First-principles data

formula & symmetry & system & theory & surface energy [J/m²] \\
\hline
NdPaN$_{2}$Se & P2/m, #10 & (1 0 1) surface & r2SCAN & 0.88 \\
half-Heusler TiRhSb & - & (1 0 0) surface & r²SCAN+rVV10 & 2.06 \\
CsBe$_{2}$AlS$_{4}$ & Ima2, #46 & (1 0 0) surface & r²SCAN+rVV10 & 0.33 \\
CsIr2B2 & I4/mmm & (001) surface & r²SCAN+rVV10 & 0.45 \\